Formula	Space group	System	Functional	Remark	Result
amorphous oxide with a metal composition of In:Ga:Zn = 3:2:1	-	O atom (bonded to 2 In and 1 Ga; 2.77 Å from the defect) (the higher in shift of 2 such) at an O vacancy (charge +2; the missing O was bonded to 2 In and 1 Ga; nearest metals Ga at 2.1 Å, In at 2.4 Å, In at 2.4 Å, In at 3.5 Å and Ga at 3.7 Å)	DFT-r2SCAN	not checked against measurements; a learned potential made the glass; without the cell's charged background, about 0.2 eV higher per unit of positive charge; with the core hole its sign may differ	initial-state contribution to the O 1s binding energy shift from the average over O atoms in the defect-free film -0.04 eV; O 1s binding energy shift in the initial-state approximation, relative to the same atom without the defect 0.28 eV
reaction Al(Me-amd)(CH3)* → Al(CH3)* + Me-amd* on Al/Cu-terminated θ-CuAl2(101)	-	Me-amd: N,N'-dimethylacetamidinate	r²SCAN+rVV10//rev-vdW-DF2	this method puts whole depositions too far uphill	reaction energy at infinite separation of the adsorbed species 0.37 eV
Au on Nb's site in amorphous NbN	-	mean over sites	DFT-r2SCAN	a learned potential made the glass	atoms-in-molecules (AIM) charge on Au -0.56 e; volume of the Bader basin of Au 20.3 Å^3; magnetic moment of Au 0 Bohr magnetons; NN distance around Au 2.38 Å
Hf	P63/mmc	Y migration by the vacancy mechanism, on Hf's site, paired with a vacancy of Hf	RPBE on r²SCAN geometries	not checked against measurements	3D migration barrier 1.00 eV; E_saddle,max (solute hops) − E_min (solute–vacancy pair) 0.45 eV; solute–vacancy binding enthalpy at 0 K (positive when the pair is bound) 0.18 eV
cleavage of the Ge–Si bond by aqueous OH⁻ in the GeH2(SiH3)-SiH3 cluster model of SiGe	-	1 further explicit water, etchant at 1 mol/L, direct path with no adduct	r²SCAN-D4/SMD//B3LYP-D4	this method missed its lab check; with so few waters the separated reactants lie too high, so the etchant seems too reactive	Gibbs free energy of the reactant complex relative to the separated reactants at 25 °C 25.3 kJ mol⁻¹; free energy of activation for step 1 (Ge-Si bond rupture with Ge-O bond formation) relative to the separate reactants at 25 °C 83.3 kJ mol⁻¹; ΔG of the intermediate vs. separated reactants (bond broken, new group bound to the center, 25 °C) 77.4 kJ mol⁻¹; Gibbs free energy of the second transition state (H transfer) relative to the separated reactants at 25 °C 82.2 kJ mol⁻¹; product-complex free energy at 25 °C, referenced to the free reactants 23.2 kJ mol⁻¹
Br-substituted ZnTe (F-43m, 1.56% Br occupancy on the Te site, 2.8×10²⁰ cm⁻³)	-	periodic array of neutral dopants, at the undoped r2SCAN+rVV10 lattice, no spin-orbit coupling	TASK on r²SCAN geometries	not checked against measurements	no. of mobile electrons per dopant atom 1
hydroxylated (101) face of α-cristobalite SiO2 with 4.9 OH nm⁻² present as single silanols	-	band of the O-H stretch of hydrogen-bonded OH bonded to Si (one mode per cell) at the reacting site after the step O-HfBr3* + H2S → O-HfBr2(SH)* + HBr (earlier: HfBr4 binds at O-H and loses Br as HBr), 1.6 nm² cell	r²SCAN+rVV10	the product may have lower forms	d_avg of the bonds involved in the stretching mode 0.980 Å; Cartesian interatomic force constant along the bond 40.2 eV/Å²; H···S hydrogen-bond length 2.23 Å
a-SiOCN containing 11 at.% H (Si40O40N18C10H14 cell)	-	reaction Si-O + CH3OH → Si-OCH3 + H-O of one molecule with one Si-O bond, at one 1.68 Å bond picked for a low product, with the attacked Si bonded to 2 O, 1 N and 1 C, and the leaving O to 2 Si at an angle of 153° to the bond	rev-vdW-DF2 on r²SCAN+rVV10 geometries	the same calculation in r2SCAN+rVV10 missed its lab check on reaction energies; the glass is a bond-switching model	energy change on reaction, starting from the free gas and the gas-free glass (negative when favoured) -0.58 eV
bixbyite In2O3	Ia-3	Hf on In's site next to N on O's site, in its lowest form at each charge	DD-r²SCAN	the pair may not be bound; not checked against measurements	relaxation volume ΔV_rel of the +2 charge state, Fermi energy at the valence band edge 3.7 Å^3; relaxation volume in charge state +2 with the Fermi level at the conduction band minimum 15.1 Å^3; biaxial strain coefficient of the defect formation energy ((001) plane, tensile positive), lowest value over all orientations, charge state +2, Fermi energy at the valence-band edge -107 meV/%; upper bound over defect orientations of the formation energy change per unit tensile biaxial strain in the (001) plane, charge +2, Fermi level at VBM 44 meV/%; minimum ∂E_form/∂ε over orientations, uniaxial tension along [110] with lateral relaxation, charge state +2, Fermi level at Ev -47 meV/%; max. dE_f/dε over orientations (uniaxial stress ∥ [110], tensile ε > 0, q = +2, EF = E_VBM) 42 meV/%
edge-site Si(OH)2-Si bond of a Si10 cluster model of H-terminated Si(100), oxidized in water by H2O2 + F⁻	-	3 further explicit waters, etchant at 1 mol/L, its parts already together, multistep oxidation	PBE0-D3(BJ)/SMD//B3LYP-D4	this method missed its lab check; the change with temperature is unreliable	log10(k_Eyring/s⁻¹) per bond at 80 °C with 1 mol/L pre-associated etchant 3.2
the gas-phase dissociative electron attachment e⁻ + Sc(tBu)Cl2 → ScCl2 + tBu⁻	-	-	CCSD(T)//ωB97X-D3(BJ)	not checked against measurements	thermochemical reaction threshold ΔE(0 K) 3.07 eV
sapphire (alumina)	-	carbon-for-oxygen substitution next to an yttrium-for-aluminum substitution, in its lowest form at each charge	DFT-HSE06	not checked against measurements	E(0/1-) - E_VBM 3.93 eV; dε(0/-1)/dP, referenced to the VBM 12 meV/GPa; rate of change with pressure of EC − ET for the (0/-1) level 39 meV/GPa
a shorted capacitor of polar (Pca21) Hf0.5Zr0.5O2 (111) between Rh(111) electrodes	-	6 cation planes thick, ordered alloy, fcc Rh strained to fit the film, abrupt single-domain model, polarization counted from cubic fluorite, with 1 O added for each outermost cation at its top interface, polarized away from the top interface	LDA on r²SCAN+rVV10 geometries	the same calculation in HSE06 missed its lab check	electron barrier height for polarization directed away from the interface 2.37 eV; φBn at the interface where P points from the film into the electrode 1.84 eV; φBp at the interface where P points from the electrode into the film 1.53 eV; EF − EV at the interface that the polarisation points towards 2.06 eV
amorphous In-Ga-Zn oxide (In:Ga:Zn = 2:1:2)	-	Ga atom (neighbours O at 1.79, 1.85 and 1.96 Å; nearest metal Zn at 2.88 Å; 1.83 Å from the defect) with the most spin in its sphere at an O vacancy with one H 3.8 Å away (charge 0; as H on metal; the missing O was bonded to 2 In and 1 Zn; the metals nearest to the vacant site are Zn at 1.6 Å, Ga at 1.8 Å, Zn at 2.2 Å, Zn at 3.1 Å and In at 3.1 Å)	HSE06 on r²SCAN geometries	a learned potential made the glass; this form is never the stable one in HSE06	s-channel spin population in the atom's projector augmented-wave sphere 0.082 electrons; atomic p spin population (PAW sphere) 0.095 electrons; spin-up minus spin-down d occupation in the atom's PAW sphere 0.017 electrons
volume diffusion of Sb in fcc Ir	-	-	DFT-PBEsol	the same calculation in r2SCAN missed its lab check	sum of migration energy and any defect formation energy 4.09 eV
breaking of the Si-C linkage in SiF3-CH2SiH3 (model of SiC or SiCO) by two HF molecules, aqueous	-	3 further explicit waters, etchant at 1 mol/L, its parts already together, associative path	DLPNO-CCSD(T)/CBS//B3LYP-D4 plus ωB97M-V/SMD solvation	this method missed its lab check	Gibbs free energy of the reactant complex relative to the separated reactants at 25 °C 32.5 kJ mol⁻¹; free energy of TS1 (Si–F formation with H transfer) relative to the isolated reactants at 25 °C 53.3 kJ mol⁻¹; Gibbs free energy of the intermediate (adduct) relative to the separated reactants at 25 °C 38.9 kJ mol⁻¹; ΔG(TS2) relative to separated reactants at 25 °C, Si–F forms, Si–C breaks and H transfers 153.0 kJ mol⁻¹; product-complex free energy at 25 °C, referenced to the free reactants -81.8 kJ mol⁻¹
reaction Rh(acac)(CO)2* → Rh(acac)(CO)* + CO* on Rh(211) precovered with 7.3 CO per nm²	-	1.78 nm² cell, acac: acetylacetonate	harmonic transition-state theory on r²SCAN+rVV10//rev-vdW-DF2	the same calculation in rev-vdW-DF2 missed its lab check on clean surfaces' barriers; the slab's lower magnetic state isn't used; may be too fast, as any rise to the separated fragments isn't counted	log10 of the forward rate coefficient in s⁻¹ at 200 °C 10.9; log10 of the forward rate coefficient in s⁻¹ at 300 °C 11.3; log10 of the forward rate coefficient in s⁻¹ at 400 °C 11.5; decadic logarithm of the reactive sticking coefficient at 300 °C in the absence of blocking by the layer 0.0
hydroxylated monoclinic HfO2(-111), with 2.3 terminal OH, 2.3 bridging OH and 2.3 H2O per nm²	-	O atom (in C9H21O3Ti; bonded to C and Ti, and to Hf of the surface) of the adsorbed product of the step O-H* + Ti(OiPr)4 → O-Ti(OiPr)3* + iPrOH, coverage 0.76 per nm²	r²SCAN+rVV10	the product may have lower forms	d(O–C) 1.45 Å; d(O–Ti) 2.01 Å; oxygen–hafnium bond distance to the surface 2.16 Å; height z (z = 0 at the top heavy atom of the adsorbate-free surface) 0.2 Å
product complex of the gas-phase protolysis Pt(MeCp)(CH3)3 + CH3C(O)OH → Pt(CH3C(O)O)(CH3)3 + MeCpH	-	singlet; MeCpH: 1-methylcyclopentadiene	PBE0-D3(BJ)//ωB97X-D3(BJ)	not checked against measurements	enthalpy relative to the separated reactants at 298 K -22.7 kJ mol⁻¹
OH on fluorinated anatase-phase TiO2(001) carrying 4.7 singly bonded terminal F per nm²	-	coverage 0.78 per nm², intact	r²SCAN+rVV10	the real surface's reconstruction is left out	net QTAIM charge of the adsorbate -0.44 e; VL shift upon adsorption -0.19 eV; unsigned net spin moment of the adsorbate by Hirshfeld population analysis 0.00 Bohr magnetons
cobalt disilicide	Fm-3m	platinum atoms randomly occupying cobalt lattice sites, 2.9 per 100 lattice sites, or 9% of the Co sites	DFT-PBEsol	-	RMS atomic displacement from lattice sites 0.08 Å; largest principal strain against the equal-volume perfect lattice in any cell, good to 2 points 0.5 %
amorphous oxide with a metal composition of In:Ga:Zn = 1:1:2	-	O atom (bonded to 1 In, 1 Ga and 1 Zn at 1.83 to 2.18 Å), defect-free, quenched sample 8	LAK on r²SCAN geometries	such values missed their lab check; a learned potential made the glass	¹⁷O quadrupole coupling constant (C_Q) 2.99 MHz
rhombohedral perovskite lanthanum aluminate	-	diffusion of interstitial palladium, path: the lowest for long-range travel, charge +2	DFT-r2SCAN	rough, as the host's stress is far from linear; a rival form or path lies close; depends on the cell's size; not checked against measurements	energy barrier to migration with the cell volume changed hydrostatically by -1.5% 3.550 eV; energy barrier to migration with the cell volume changed hydrostatically by +1.5% 3.371 eV
bare Co(0001) slab	-	surface Co atom (bonded to H and 9 Co, and to Si of the adsorbate; 0.1 Å above the adsorbate-free surface's top heavy atom; one of 4 alike) beside intact adsorbed Si2H6, coverage 1.19 per nm²	r²SCAN+rVV10	partly dissociated, with a bond stretched by over 18%; at best metastable, as a reacted form is lower	d(Co–H) 1.60 Å; shortest Co–Co bond length 2.39 Å; maximum Co–Co bond length 2.60 Å; Co–Si bond length to the adsorbate 2.24 Å